Calculated properties

## YSiO2N [Cmcm]
r²SCAN results
bulk modulus K: 137 GPa

## Ag1 Au5 Pd4 [P4/mmm]
r²SCAN results
calculated density: 15.2 g/cc

## Al4 Au1 Ca2 Pd3 [P-4m2]
r²SCAN results
EFG Vzz (Ca): 0.74 ×10²¹ V/m²
quadrupole asymmetry parameter for calcium: 0.04
modulus of the calcium nuclear quadrupole coupling e²Qq/h: 0.726 MHz
frequency of the uppermost Ca NQR line: 0.155 MHz

## As2 Mg3 O8 [I-4]
r²SCAN results
m*_DOS (electrons): 0.43 m₀
conduction band effective density of states Nc at room temperature: 7.1e+18 cm^-3
CB1–CB2 separation: 1.32 eV
mh: 8.1 m₀
hole density-of-states effective mass: 12 m₀
effective valence band density of states (300 K): 1.1e+21 cm^-3

## Cl7 K3 V1 [Cm]
r2SCAN+U+rVV10 results
m*_DOS (electrons): 3.5 m₀
conduction band effective density of states Nc at room temperature: 1.6e+20 cm^-3
energy separation to the next conduction band of the same spin: 0.01 eV
opposite-spin CB edge relative to the overall CB minimum: 0.87 eV
mh: 13 m₀
hole density-of-states effective mass: 6.9 m₀

## Rh3 Sc1 Y2 [P4/mmm]
r²SCAN results
λ_dip (reflectance): 450 nm
R at the reflectance dip: 30 %

## Hf1 Pd2 Y1 [P4/mmm]
r²SCAN results
ε2 at 3 eV excluding the intraband (Drude) term: 5.8
ε2 at 5 eV excluding the intraband (Drude) term: 12

## Bi4 Cd1 S7 [Cm]
r2SCAN+rVV10 shifted to the HSE06 gap results
refractive index n (λ → ∞): 3.36
electronic contribution to the dielectric constant: 11.3
refractive index at a wavelength of 589 nm: 4.18
long-wavelength Δn: 0.336
birefringence at 589 nm: 0.717
threshold energy for direct absorption of 1 per micrometer: 2.00 eV

## NiMn2Se4 [C2/m]
r²SCAN results
local magnetic moment on Ni: -1.17 μB
local magnetic moment on Mn: 3.82 μB

## Am2Zr2O7 [Fd-3m]
HSE results
computed Eg (direct): 2.95 eV

## C18H16N4O [C2/c]
r2SCAN+rVV10 results
N 2p orbital occupancy per atom: 3.4
N 2p-band center vs. VBM (occupied states): -4.88 eV

## Cs2 O4 Sn1 Sr1 [I-4]
r²SCAN results
hole effective mass in the ab plane: 4.0 m₀
hole mass parallel to the c-axis: 12 m₀

## Na2 O12 Sr1 V4 [P4/nbm]
r²SCAN results
EFG Vzz (Na): 0.95 ×10²¹ V/m²
quadrupole asymmetry parameter for sodium: 0.02
modulus of the sodium nuclear quadrupole coupling e²Qq/h: 2.39 MHz
frequency of the uppermost Na NQR line: 1.19 MHz
EFG Vzz (Sr): 4.05 ×10²¹ V/m²
quadrupole asymmetry parameter for strontium: 0.00

## Co1 Gd6 Te2 [P-62m]
r2SCAN+rVV10 results
net magnetization: 5.18 μB per atom

## N5 Ti1 Zr4 [I4/m]
r²SCAN results
shear modulus G: 158 GPa
Young's modulus (Y): 395 GPa
Poisson's ratio: 0.25
calculated density: 6.91 g/cc
inverse volume compressibility: 263 GPa
elastic anisotropy index Aᵁ: 0.29

## Cu1 In4 La5 [P4/mmm]
r²SCAN results
shear modulus G: 22.4 GPa
Young's modulus (Y): 58.4 GPa
Poisson's ratio: 0.30
calculated density: 6.85 g/cc
inverse volume compressibility: 49.0 GPa
elastic anisotropy index Aᵁ: 1.7

## Br1 Cs2 I5 U1 [Cm]
r2SCAN+U results
energy above the convex hull: 1 meV/atom
calculated density: 4.72 g/cc

## Ag2 Eu1 [Imma]
r²SCAN results
mean Bader charge on europium atoms: 1.29 e
mean Bader charge on silver atoms: -0.65 e

## Pd3Ag5 [Cmmm]
r²SCAN results
formation enthalpy: -0.07 eV per atom

## Mo7 W1 [R-3m]
r²SCAN results
closest Mo–Mo contact distance: 2.73 Å
nearest-neighbour bond length d(W–Mo): 2.73 Å

## Cr1 In2 O6 Sc1 [R3]
r2SCAN+U results
hole effective mass in the ab plane: 4.5 m₀
hole mass parallel to the c-axis: 4.1 m₀

## Au1 Ca4 Rh1 [P4/mmm]
r²SCAN results
computed E_gap: 0.00 eV

## Al1 Co1 Pu1 [Amm2]
r²SCAN results
atomic volume: 17.5 Å³/atom

## Ca8 Pt2 Sb1 [C2/m]
r²SCAN results
N(EF) with SOC: 0.49 per eV per atom